ZrNb3 (space group Fm-3m)
functional: DFT-r2SCAN
D_calc: 8.07 g/cm3
formation energy with respect to competing phases: 94 meV per atom
cohesive energy per atom: 6.15 eV per atom
total density of states (TDOS) at EF: 1.74 per eV per atom

PbBi12O20 sillenite
functional: DFT-r2SCAN
magnetization M: 0.00 μB per atom

Na8PdBi7Sb2 (space group Pm), wavelength: 633, thickness: 10
functional: r2SCAN+rVV10, for the best-conducting or the mean polarisation
lowest plasmon energy (best-conducting or mean polarization): 3.63 eV

Rb6SeI (space group Amm2, #38), wavelength: 633, thickness: 10
functional: DFT-r2SCAN
smallest principal plasma frequency ħω_p: 0.61 eV
width of the transparency window above the lowest plasmon: 1.18 eV
reflectance at 633 nm: 8 %
plasmonic figure of merit −ε′/ε″ at 633 nm: 0.00
L*: 28
colour coordinate a*: 10

zirconium silicon sulfide (space group P4/nmm, #129)
functional: r2SCAN+rVV10
magnetization M: 0.00 μB per atom

Li2YReO6 (space group R3)
functional: DFT-r2SCAN
hydrostatic piezoelectric charge coefficient: 1.5 pC/N
minimum principal converse piezoelectric coefficient d with the field along the polar axis: -1.7 pC/N
highest piezoelectric charge constant in shear: 11.8 pC/N
maximum thickness-shear electromechanical coupling coefficient k²: 5.6 %

CsLaO2 (space group R-3m, #166)
functional: DFT-r2SCAN
static dielectric constant ε0: 22.8

KCrH3 (space group Pm-3m, #221)
functional: DFT-r2SCAN
V/N: 11.7 Å³/atom

chlorosodalite (Na4Al3Si3O12Cl)
functional: DD-r2SCANH
calculated energy gap: 9.28 eV

Ni3Be2Si4 (space group P-3m1, #164)
functional: DFT-r2SCAN
D_calc: 4.70 g/cm3
cohesive energy per atom: 4.76 eV per atom
total density of states (TDOS) at EF: 0.237 per eV per atom

KSr3SnSb (space group Pmc21, #26)
functional: r2SCAN+rVV10
D_calc: 3.99 g/cm3
formation energy with respect to competing phases: 82 meV per atom
cohesive energy per atom: 2.96 eV per atom

potassium aluminum sulfate (space group R-3, #148)
functional: DFT-r2SCAN
enthalpy of formation: -2.06 eV per atom